First-principles data

HgZn₅S₅Se (P3m1); GGA-PBEsol; hole effective mass mh* harmonically averaged over directions 0.433 m₀; shear modulus (VRH average) 28.48 GPa; VRH Young's modulus 75.49 GPa; single-crystal elastic constant C11 108.6 GPa; single-crystal elastic constant C12 54.12 GPa
RbInI₄O₁₂ (C2); SOGGA (remark: doubtful); hole effective mass mh* harmonically averaged over directions 3.655 m₀
RbAuCl₄ (P2₁/c); LDA (remark: doubtful); hole effective mass mh* harmonically averaged over directions 2.174 m₀
Sr₃Y₂MoO₉ (P-3m1), on the lattice of Ba3Y2MoO9; GGA-PBEsol (remark: doubtful: two programs disagree under PBEsol); hole effective mass mh* harmonically averaged over directions 1.364 m₀
Bi3NbO7 (C2221), +1.6% biaxial strain in the (010) plane; r²SCAN; hole effective mass mh* harmonically averaged over directions 1.469 m₀; strain energy 4.753 meV atom⁻¹; mean in-plane stress (negative in compression) 3.361 GPa
Rb2KCu3P2 (R-3m); PBEsol+D3(BJ); hole effective mass mh* harmonically averaged over directions 1.093 m₀
Cs₂AuH₅ (I4mm), -1% biaxial strain in the (001) plane; PBEsol+D4; hole effective mass mh* harmonically averaged over directions 1.139 m₀; strain energy 0.221 meV atom⁻¹; mean in-plane stress (negative in compression) -0.168 GPa
C₂H₈CdI₂N₄S₂ (P2₁/c); r2SCAN+D3(BJ); hole effective mass mh* harmonically averaged over directions 1.306 m₀
C₂N₂Te₃ (Pnma); rVV10 (remark: doubtful); hole effective mass mh* harmonically averaged over directions 0.724 m₀
C₈H₁₂S₄ (P-1); rVV10 (remark: doubtful); hole effective mass mh* harmonically averaged over directions 1.995 m₀
MgPo (F-43m); LDA (VWN); hole effective mass mh* harmonically averaged over directions 0.206 m₀
Zn₂CrAl₃O₈ (R-3m); revTPSS (remark: doubtful); hole effective mass mh* harmonically averaged over directions 4.819 m₀
KLaSn₂O₆ (P4/mmm), -2.4% uniaxial strain along [100]; r²SCAN (remark: doubtful); hole effective mass mh* harmonically averaged over directions 2.709 m₀
H₃CdSBr₃ (P1), on the lattice of H3CdSI3; LDA (remark: doubtful); hole effective mass mh* harmonically averaged over directions 1.809 m₀
ordered MgGa₀.₅Al₁.₅O₄ (R3m), +1.2% biaxial strain in the (10-10) plane; r²SCAN; hole effective mass mh* harmonically averaged over directions 1.707 m₀; strain energy 3.138 meV atom⁻¹; mean in-plane stress (negative in compression) 4.611 GPa
MgB2GeO6 (R-3), +3% shear strain between [1-100] and [0001]; r²SCAN; hole effective mass mh* harmonically averaged over directions 1.513 m₀; strain energy 1.888 meV atom⁻¹; τ 2.332 GPa
C₃H₁₀Cl₂N₂O₄ (P-1); rVV10; hole effective mass mh* harmonically averaged over directions 3.441 m₀
Li₂HgGeS₂Se₂ (Fmm2); revTPSS (remark: doubtful); hole effective mass mh* harmonically averaged over directions 0.530 m₀
KAsS₃ (Immm); HSE (remark: doubtful); hole effective mass mh* harmonically averaged over directions 1.085 m₀
ordered Mg₀.₂₅Zn₀.₇₅Se₀.₂₅Te₀.₇₅ (R3m); SG4; hole effective mass mh* harmonically averaged over directions 0.234 m₀
ordered Sn₀.₅Si₂.₅N₄ (F-43m); GFN1-xTB (tight binding); hole effective mass mh* harmonically averaged over directions 0.729 m₀; shear modulus (VRH average) 132.1 GPa; VRH Young's modulus 325.0 GPa; single-crystal elastic constant C11 351.6 GPa; single-crystal elastic constant C12 125.3 GPa
C₂₂H₂₄S₄ (P-1); r2SCAN+rVV10; hole effective mass mh* harmonically averaged over directions 2.193 m₀
Cd3ZnS4 (P-43m); GGA-PBEsol; hole effective mass mh* harmonically averaged over directions 0.306 m₀
BaCrO₄ (I4₁/a), -1% uniaxial strain along [100]; r²SCAN (remark: doubtful); hole effective mass mh* harmonically averaged over directions 2.424 m₀
Ba3SrNb2O9 (P-3m1), -1.2% uniaxial strain along [11-20]; MS-PBEl (remark: doubtful); hole effective mass mh* harmonically averaged over directions 1.857 m₀
SiBr₃ (R-3), on the lattice of SiI3; mTASK (remark: doubtful); hole effective mass mh* harmonically averaged over directions 3.353 m₀
ordered Sr₀.₅Ca₀.₅La₂O₄ (Amm2); r²SCAN (remark: doubtful); hole effective mass mh* harmonically averaged over directions 2.652 m₀
CdHgZn2S4 (Aem2); N12; hole effective mass mh* harmonically averaged over directions 0.341 m₀; total-energy difference E − E(ordered I-4) 4.049 meV atom⁻¹
TiCl2 (Fmm2), +1% biaxial strain in the (010) plane; HSE06+D3 (remark: doubtful); hole effective mass mh* harmonically averaged over directions 0.647 m₀
Zn3InBiSe6 (R3); r²SCAN (remark: doubtful); hole effective mass mh* harmonically averaged over directions 0.724 m₀
CuAu-type In₀.₅Ga₀.₅P, +2.4% biaxial strain in the (001) plane, other dimensions held; mBJ; hole effective mass mh* harmonically averaged over directions 0.267 m₀
delafossite ScCuO₂ (R-3m), +1.5% biaxial strain in the (0001) plane; r2SCAN-L (remark: doubtful); hole effective mass mh* harmonically averaged over directions 1.036 m₀